With r²SCAN+rVV10, we obtain for rubidium lithium thallium selenide (RbLiTl2Se2) (space group Pmc21) a 4p orbital population per Rb atom (occupied states) of 6.0, a centroid of the occupied Rb 4p PDOS (E_VBM = 0) of -10.66 eV, a 6s orbital population per Tl atom (occupied states) of 1.7, a centroid of the occupied Tl 6s PDOS (E_VBM = 0) of -4.55 eV, a 6p orbital population per Tl atom (occupied states) of 1.2 and a 4p orbital population per Se atom (occupied states) of 4.9.
Calculations on lanthanum bismuth telluride (LaBiTe) (space group Pnma) with r²SCAN+rVV10 yield an average volume per atom of 33 Å³/atom.
With r2SCAN meta-GGA, we obtain for Ti6Ge2Si (space group P-62m) a reflectance dip wavelength of 480 nm and a dip reflectivity R_dip of 42 %.
Calculations on La3Pt8Ga3 intermetallic (space group C2/m) with r2SCAN meta-GGA yield an average Bader volume per La atom of 19.8 Å3, an average Bader volume per Pt atom of 22.0 Å3 and an average Bader volume per Ga atom of 12.9 Å3.
With r2SCAN meta-GGA, we obtain for Y3K9Si12O32F2 (space group P-1) a band gap pressure coefficient of 66.7 meV/GPa, a calculated band gap volume deformation potential of -3.87 eV, a calculated direct-gap volume deformation potential aV of -3.88 eV and a bulk modulus −V(∂P/∂V) of 58.1 GPa.
With r²SCAN+rVV10, we obtain for CuCs2BrCl6 (space group I4/mmm) an electron density-of-states effective mass of 1.7 mₑ, an effective density of states in the conduction band at 300 K of 5.5e+19 per cm³, a ΔE to next CB of 1.72 eV, an effective hole mass of 1.0 mₑ, a valence band DOS mass of 6.9 mₑ and a valence band effective density of states Nv at 300 K of 4.5e+20 per cm³.
With r²SCAN+rVV10, we obtain for Y4As2TeSe (space group P2/m) a width of the hyperbolic frequency range of 0.00 eV and a mean ε2 over 800–2500 nm (interband only, no Drude term) of 4.5.
Calculations on MnAu8Zn2 intermetallic (space group C2/m) with r2SCAN meta-GGA yield a total magnetic moment per atom of 0.4 μ_B/atom.
With r²SCAN+rVV10, we obtain for InTeS2 (space group R-3m) a closest In–S contact distance of 2.61 Å and a closest Te–S contact distance of 2.62 Å.
Calculations on cerium rhenium carbide (Ce2ReC2) (space group Pnma) with r2SCAN meta-GGA yield a second-order elastic constant C11 of 202 GPa, a second-order elastic constant C12 of 47.2 GPa, a second-order elastic constant C13 of 84.1 GPa, a second-order elastic constant C22 of 234 GPa, a second-order elastic constant C23 of 51.2 GPa and a second-order elastic constant C33 of 173 GPa.
With r2SCAN meta-GGA, we obtain for holmium chromium germanide (HoCr6Ge6) (space group Amm2) (remark: 4f moments left out) a logarithmic volume derivative of the magnetic moment of 1.65 and a bulk modulus −V(∂P/∂V) of 80.3 GPa.
Calculations on TlPtS2O8 (space group C2/m) with r2SCAN meta-GGA yield an energy above hull (E_hull) of 15 meV per atom, an energy of cohesion of 4.17 eV per atom, a density of 5.43 g/cm^3 and an energy of formation including the spin-orbit interaction of -1.123 eV per atom.
Calculations on chromium titanium molybdenum oxide (CrTiMoO6) (space group P42nm) with r²SCAN+U shifted to the HSE06 gap yield a calculated offset of the absorption onset above the band gap of 0.12 eV, a photon energy at which the direct absorption coefficient reaches 10 μm⁻¹ of 2.16 eV, a direct optical absorption coefficient α at λ = 589 nm of 7.2 per μm and an ideal PCE at 0.5 μm absorber thickness (direct transitions only) of 27.2 %.
Calculations on BaMg4Ag2Au intermetallic (space group R-3m) with r2SCAN meta-GGA yield an ε2^inter(0.5 eV) of 71, an ε2^inter(0.75 eV) of 58, an ε2^inter(1 eV) of 29, an ε2^inter(1.25 eV) of 25, an ε2^inter(1.5 eV) of 24 and an ε2^inter(2 eV) of 16.
Calculations on lanthanum ruthenium tin nitride (La2Ru2Sn2N) (space group C2/m) with r2SCAN meta-GGA yield an absorption cross section per unit volume of a small sphere in water from 400 to 700 nm of 14 μm²/μm³ and an absorption cross section per unit volume of a small sphere in water from 700 to 1350 nm of 6.4 μm²/μm³.
Calculations on Hf5FeRu4 (space group P4/mmm) with r2SCAN meta-GGA yield a N_5d(EF) of Hf in states/(eV·Hf atom) of 0.19, a N_3d(EF) of Fe in states/(eV·Fe atom) of 0.31 and a N_4d(EF) of Ru in states/(eV·Ru atom) of 0.13.
Calculations on praseodymium palladium iodide (PrPdI) (space group P-3m1) with r²SCAN+rVV10 yield a formation enthalpy of -1.2 eV per atom.
Calculations on Sr2Ag4In5 intermetallic (space group Immm) with r2SCAN meta-GGA yield an ε2^inter(0.5 eV) of 89, an ε2^inter(0.75 eV) of 51, an ε2^inter(1 eV) of 39, an ε2^inter(1.25 eV) of 31, an ε2^inter(1.5 eV) of 26 and an ε2^inter(2 eV) of 19.
With r2SCAN meta-GGA, we obtain for potassium hexanitroruthenate(II) (K4Ru(NO2)6) (space group R-3) a 2p orbital population per O atom (occupied states) of 4.5 and a centroid of the occupied O 2p PDOS (E_VBM = 0) of -3.57 eV.
With r2SCAN meta-GGA, we obtain for Ga2HfF6 (space group P42/mnm) a 2p orbital population per F atom (occupied states) of 5.6 and a centroid of the occupied F 2p PDOS (E_VBM = 0) of -4.24 eV.
Calculations on Ba12SrCa3Ru8O36 (space group P-3m1) with r2SCAN meta-GGA yield a maximum local spin magnetic moment μ_spin within a sphere of 1.42 Bohr magnetons.
With r²SCAN+rVV10, we obtain for C8H6ClNO3 (space group P43) a 2p orbital population per N atom (occupied states) of 3.5, a centroid of the occupied N 2p PDOS (E_VBM = 0) of -2.80 eV, a 3p orbital population per Cl atom (occupied states) of 5.1 and a centroid of the occupied Cl 3p PDOS (E_VBM = 0) of -2.19 eV.
With r²SCAN+rVV10, we obtain for strontium europium manganese selenide (SrEuMnSe3) (space group Cmcm) an average Bader volume per Sr atom of 20.2 Å3, an average Bader volume per Eu atom of 19.9 Å3, an average Bader volume per Mn atom of 14.5 Å3 and an average Bader volume per Se atom of 36.1 Å3.
Calculations on C14H12CdN4O2S2 (space group P-1) with r²SCAN+rVV10 yield a 2p orbital population per N atom (occupied states) of 3.7, a centroid of the occupied N 2p PDOS (E_VBM = 0) of -3.63 eV, a 1s orbital population per H atom (occupied states) of 0.7, a centroid of the occupied H 1s PDOS (E_VBM = 0) of -6.02 eV, a 3p orbital population per S atom (occupied states) of 4.4 and a centroid of the occupied S 3p PDOS (E_VBM = 0) of -1.96 eV.
With r2SCAN meta-GGA, we obtain for CaCo2GeN (space group Cmcm) a total magnetic moment per atom of 0.0 μ_B/atom.
Calculations on Cs3Re3S4I4 (space group Fm-3m) with r²SCAN+rVV10 yield an incompressibility of 12 GPa.
With r2SCAN meta-GGA, we obtain for Cd2Si2As3P (space group C2) an electron density-of-states effective mass of 0.16 mₑ, an effective density of states in the conduction band at 300 K of 1.6e+18 per cm³, a ΔE to next CB of 0.09 eV, an effective hole mass of 0.32 mₑ, a valence band DOS mass of 0.35 mₑ and a valence band effective density of states Nv at 300 K of 5.2e+18 per cm³.
Calculations on copper chromium titanium sulfide (CuCrTiS4) (space group Ima2) with r2SCAN meta-GGA yield an average volume per atom of 17 Å³/atom.
With r²SCAN+rVV10, we obtain for sodium bismuth indium telluride (Na2BiInTe4) (space group P2/m) an electron density-of-states effective mass of 0.30 mₑ, an effective density of states in the conduction band at 300 K of 4.2e+18 per cm³, a ΔE to next CB of 1.97 eV, an effective hole mass of 0.64 mₑ, a valence band DOS mass of 1.6 mₑ and a valence band effective density of states Nv at 300 K of 4.8e+19 per cm³.
Calculations on lithium lanthanum tungsten oxide (LiLa2WO6) (space group P21/c) with r²SCAN+U yield a closest W–O contact distance of 1.97 Å, a closest Li–O contact distance of 2.12 Å and a closest La–O contact distance of 2.39 Å.
Calculations on cesium nickel iridium fluoride (CsNiIrF6) (space group Imma) with r²SCAN+U yield an average Bader volume per Cs atom of 36.7 Å3, an average Bader volume per Ni atom of 8.7 Å3, an average Bader volume per Ir atom of 14.2 Å3 and an average Bader volume per F atom of 13.5 Å3.
With r²SCAN+rVV10, we obtain for rubidium neptunium chloride (RbNp2Cl6) (space group P-1) a total magnetic moment per atom of 0.0 μ_B/atom.